* clean TiN(100) vs. amorphous Si3N4 (4.3 NH2/nm², 4.3 NH/nm²), initial uptake of bis(ethylcyclopentadienyl)ruthenium after the inhibitor aniline (100 Pa; a full layer wherever it stays), precursor at 10 Pa: transition-state theory on optB88-vdW//r²SCAN+rVV10 (no better than guessing on published processes) (remark: r2SCAN+rVV10 missed its lab check on sticking probabilities; first steps on ideal surfaces, not a film's selectivity; one patch of a glass that a learned potential made; the slab has a lower form; this approach missed its lab check on selectivity; uptake on Si3N4 is rough; uptake on TiN(100) may be too low) lg of the uptake rate on TiN(100) relative to that on Si3N4, at 150 °C -10.7, lg of the uptake rate on TiN(100) relative to that on Si3N4, at 250 °C -8.5, lg of the uptake rate on TiN(100) relative to that on Si3N4, at 350 °C -7.1
* hexagonal WC (P-6m2), free-standing 0.43 nm thick (0001) film, 3 atomic layers, both faces W-terminated: PBEsol on rescaled r²SCAN geometries (remark: this method missed its lab check on elements' work functions) work function 4.93 eV